We ran PBE+D3 on In2PAs (space group Ama2, No. 40) (remark: doubtful: it includes the strain energy of another functional's geometry) and found that its energy relative to the I-42d ordering is 3.409 meV/atom. When AgInS2 (silver indium sulfide) (space group Aem2, No. 39) is calculated with DFT (PBE) (remark: doubtful: it relaxed to a cell whose proportions differ from the given one's by over 8%), the energy relative to the I-42d ordering is 37.03 meV/atom. We ran PET-OMat-S+D3(BJ) (machine-learned potential) on LiGaSe2 (space group Pmn21) and found that its energy relative to the I-42d ordering is 77.61 meV/atom. When CuInSe2 (space group Pmn21) is calculated with DFT (PBEsol), the energy relative to the I-42d ordering is 50.76 meV/atom. We ran DFT (PBE) on MgCdSe2 (space group Pmn2_1, No. 31) (remark: doubtful: it includes the strain energy of another functional's geometry) and found that its energy relative to the I-42d ordering is -2.121 meV/atom.